Computed values

PBE gives a neutral Ge interstitial in ordered Sn₀.₈Ge₀.₂S₀.₆Te₀.₄ (space group Cm) (30-atom cell, from the pure elements) (remark: doubtful: it includes the strain energy of another functional's geometry) a ΔEf of 2.05 eV.
PBE predicts that a neutral H interstitial in GeHf₅N₈ (space group I-4) (28-atom cell, from the pure elements) has a ΔEf of 0.78 eV.
PBE predicts that a neutral Zr-on-Y antisite defect (site 1 of 3) in YHfZr₂ (space group P3m1) (48-atom cell, from the pure elements) has a ΔEf of -0.25 eV.
PBE gives a neutral Ga vacancy (site 3 of 4) in ordered Ga₀.₈Al₀.₂As (space group Cm) (30-atom cell, from the pure elements) a ΔEf of 3.42 eV.
optB86b-vdW predicts that a neutral Ti vacancy in B2 TiRu (space group Pm-3m) (32-atom cell, Ti-rich) (remark: doubtful: it includes the strain energy of another functional's geometry) has a ΔEf of 4.01 eV.
PBEsol gives a neutral Li interstitial in YSc₅N₆ (space group C2/m) (24-atom cell, from the pure elements) (remark: doubtful: it includes the strain energy of another functional's geometry) a ΔEf of 2.43 eV.
PET-OMat-S (machine-learned potential) predicts that a neutral Pt vacancy in TiPtSi (space group I-4m2) (under -0.8% of biaxial strain in the (001) plane (on the ordered crystal's own axes), 24-atom cell, from the pure elements) has a ΔEf of 3.35 eV.
MACE-MPA-0 (machine-learned potential) gives a neutral Se vacancy in TaWS₃Se (space group P3m1) (24-atom cell, from the pure elements) (remark: doubtful: it includes the strain energy of another functional's geometry) a ΔEf of 2.35 eV.
LDA predicts that a neutral Ga interstitial in YGa₂ (space group P6/mmm) (24-atom cell, Y-rich) (remark: doubtful: it includes the strain energy of another functional's geometry) has a ΔEf of 1.85 eV.
PW91 gives a neutral Ga-on-P antisite defect (site 2 of 2) in ordered GaP₀.₇₅As₀.₂₅ (space group P-4m2) (32-atom cell, from the pure elements) (remark: doubtful: it includes the strain energy of another functional's geometry) a ΔEf of 2.26 eV.
PBEsol predicts that a neutral As vacancy (next to 1 Al and 3 Ga) in Ga₂AlAs₃ (space group Cm) (30-atom cell, from the pure elements) (remark: doubtful) has a ΔEf of 3.30 eV.
LDA gives a neutral N vacancy (site 3 of 4) in α-Si₃N₄ (28-atom cell, N-rich) (remark: doubtful: it includes the strain energy of another functional's geometry) a ΔEf of 6.23 eV.
PBEsol predicts that a neutral Sb-on-Al antisite defect (next to 3 P and 1 Sb) in ordered Ga₀.₄Al₀.₆P₀.₂Sb₀.₈ (space group Cm) (30-atom cell, from the pure elements) has a ΔEf of 1.09 eV.
PET-OMat-S (machine-learned potential) predicts that a neutral Sb-on-P antisite defect in Al₆As₃SbP₂ (space group Cm) (36-atom cell, from the pure elements) has a ΔEf of 1.22 eV.
SCAN predicts that a neutral Al vacancy (site 1 of 3) in ZrGa2-type TiAl₂ (36-atom cell, Al-rich) (remark: doubtful: it includes the strain energy of another functional's geometry) has a ΔEf of 2.04 eV.
PBE predicts that a neutral Cl vacancy (site 4 of 6) in Li₅CuCl₆ (space group P3m1) (36-atom cell, from the pure elements) has a ΔEf of 4.20 eV.
PET-MAD-S 1.6 (machine-learned potential) predicts that a neutral Cu-on-Al antisite defect (next to 3 Cu and 3 Pt) in PtCuAl₃ (space group P3m1) (30-atom cell, from the pure elements) has a ΔEf of 0.84 eV.
MACE-MPA-0 (machine-learned potential) gives a neutral As-on-P antisite (site 1 of 2) in Ga6P2AsSb3 (space group Pm) (24-atom cell, from the pure elements) a ΔEf of 0.07 eV.
PET-MAD-S 1.6 (machine-learned potential) predicts that a neutral Zr vacancy in Zr₂TaC₃ (space group P-3m1) (24-atom cell, from the pure elements) has a ΔEf of 7.85 eV.
PBE predicts that a neutral O vacancy (next to 1 W) in ordered W₀.₅Mo₀.₅O₃ (space group P4/nmm) (32-atom cell, from the pure elements) (remark: doubtful: it includes the strain energy of another functional's geometry) has a ΔEf of 2.22 eV.
PBEsol predicts that a neutral P-on-Ga antisite defect in GaP (32-atom cell, Ga-rich) has a ΔEf of 3.57 eV.
MACE-MPA-0 (machine-learned potential) gives a neutral Li interstitial in LiYHfZr (space group P3m1) (36-atom cell, from the pure elements) (remark: doubtful: the cells may differ in a second way, such as a distortion that only some of them made, so their differences needn't come from the stated change) a ΔEf of -0.22 eV.
PBE gives a neutral Sb interstitial in ordered AlAs₀.₇₅Sb₀.₂₅ (space group Cm) (under +1.2% of biaxial strain in the (10-10) plane (on the ordered crystal's own axes), 32-atom cell, from the pure elements) (remark: doubtful: it includes the strain energy of another functional's geometry) a ΔEf of 3.38 eV.
PBE gives a neutral Ga vacancy (site 1 of 2) in CaGa4O7 (space group C2/c) (24-atom cell, from the pure elements) (remark: doubtful) a ΔEf of 9.41 eV.